monoclinic GaBe2F7 (P2_1) by PBE => density 2.77 g/cm^3, formation energy with respect to competing phases 11 meV atom⁻¹, atomisation energy per atom 4.80 eV atom⁻¹
cubic TlY3 (Pm-3m) by r2SCAN => density 6.76 g/cm^3, formation energy with respect to competing phases 65 meV atom⁻¹, atomisation energy per atom 3.86 eV atom⁻¹, Fermi-level density of states 0.68 per eV per atom